Computed values

formula & theory & remark & thermochemical threshold E$_{th}$(0 K) [eV] \\
\hline
gas-phase ion-pair formation e⁻ + Ga(EtCp)Me → GaMe⁺ + EtCp⁻ + e⁻ & r²SCAN-D4//ωB97X-D3(BJ) & not checked against measurements & 7.43 \\
gas-phase dissociative ionization e⁻ + Si(nPr)(OMe)3 → Si(nPr)(OMe)2⁺ + OCH3 + 2 e⁻ & r²SCAN-D4//ωB97X-D3(BJ) & not checked against measurements & 10.76 \\
gas-phase ion-pair formation e⁻ + Ge(CH2SiMe3)Cl3 → GeCl3⁻ + CH2SiMe3⁺ (rearranged) + e⁻ & ωB97M-V//ωB97X-D3(BJ) & not checked against measurements & 5.90 \\
gas-phase DEA reaction ZrOF + e⁻ → ZrF⁻ + O & PBE0-D3(BJ)//ωB97X-D3(BJ) & not checked against measurements & 6.76 \\
the gas-phase dissociative electron attachment e⁻ + PH(OH) → P(OH)⁻ + H & ωB97M-V//ωB97X-D3(BJ) & not checked against measurements & 2.53 \\
gas-phase DEA reaction CrS$_{2}$ + e⁻ → CrS⁻ + S & B2GP-PLYP-D3(BJ)//ωB97X-D3(BJ) & not checked against measurements; an electronic state is unsure & 1.07 \\
the gas-phase dissociative ionization e⁻ + Si(vinyl)F → Si(vinyl)⁺ + F + 2 e⁻ & B2GP-PLYP-D3(BJ)//ωB97X-D3(BJ) & not checked against measurements & 12.99 \\
the gas-phase dissociative electron attachment e⁻ + AsFCl → AsCl + F⁻ & CCSD(T)//ωB97X-D3(BJ) & not checked against measurements & 0.99 \\